r2SCAN+D3(BJ)-ATM predicts that oxygen-site nitrogen (site 3 of 3) in Lu2Ge2O7 (lutetium pyrogermanate) [C2/m, #12] (1-in-21 replacement) (remark: doubtful: it includes the strain energy of another functional's geometry) has a substitution energy of 5.0 eV.
DFT (PBEsol) gives gallium-site aluminum in AgGaSe2 (silver gallium selenide) [P-4m2, #115] (1-in-8 replacement) a substitution energy of -0.6 eV.
BEEF-vdW gives tin-site gold in RuSn2 [I4/mcm, #140] (1-in-16 replacement) (remark: doubtful: it includes the strain energy of another functional's geometry) a substitution energy of 0.7 eV.
r2SCAN meta-GGA gives Fe substituting for Co (site 2 of 3) in Sr2RuCo3Ge4 [C222] (1 in 9) a substitution energy of 0.6 eV.
DFT (PBEsol) predicts that Ge substituting for Si in ThSi2-type YSi2 [I41/amd] (1 in 20) has a substitution energy of 0.1 eV.
DFT (PBEsol) gives silicon-site gallium in wurtz-stannite Cu2FeSiS4 (1-in-4 replacement) a substitution energy of 0.0 eV.
r2SCAN+SOC gives silicon-site bismuth in La2InSi2 [P4/mbm, #127] (1-in-12 replacement) (remark: doubtful: it includes the strain energy of another functional's geometry) a substitution energy of 0.4 eV.
PET-MAD-S 1.6 (machine-learned potential) predicts that silicon-site germanium (next to 5 Si, 4 V and 1 W) in VW2MoSi8 [P4/mmm, #123] (1-in-32 replacement) has a substitution energy of 0.7 eV.
HSE06 hybrid DFT predicts that platinum-site palladium in Ca3Pt2In3 [P31m, #157] (1-in-6 replacement) has a substitution energy of 0.2 eV.
r2SCAN meta-GGA gives ruthenium-site iridium (site 1 of 2) in RuCu3O6 [R-3, #148] (1-in-4 replacement) (remark: doubtful) a substitution energy of 1.0 eV.
N12 gives selenium-site bromine (site 3 of 3) in ordered Cd0.4Hg0.6Se0.6Te0.4 [Cm, #8] (1-in-9 replacement) (remark: doubtful) a substitution energy of -0.3 eV.
DFT-LDA predicts that zinc-site cadmium in ordered Mg0.5Zn0.5S [Pmn2_1, #31] (1-in-16 replacement) (remark: doubtful: it includes the strain energy of another functional's geometry) has a substitution energy of 0.4 eV.
r2SCAN meta-GGA gives Zn substituting for Si (site 2 of 3) in La2TiIr3Si4 [C222] (1 in 12) a substitution energy of 1.2 eV.
PET-OMat-S (machine-learned potential) gives Bi substituting for Sb in CeSb [Fm-3m] (1 in 16) a substitution energy of 0.5 eV.
DFT (PBEsol) predicts that nitrogen-site carbon (site 3 of 3) in Ga4N3P [Pm, #6] (1-in-12 replacement) has a substitution energy of 2.0 eV.
DFT (PBEsol) predicts that antimony-site silicon (site 2 of 3) in ordered GaP0.25Sb0.75 [R3m, #160] (1-in-12 replacement) has a substitution energy of 0.4 eV.